r2SCAN meta-GGA run on amorphous Sn14Al13.2Zn9.7Si1.9O61.2 (remark: a learned potential made the glass) finished: ε(0) = 11.9